{"formula": "CuAg3Bi2O6", "sg": "Pc", "xc": "BEEF-vdW", "remark": "doubtful: it includes the strain energy of another functional's geometry", "mixing energy relative to Ag2BiO3 and Cu2BiO3 in the Pc structure [meV per atom]": 7.032}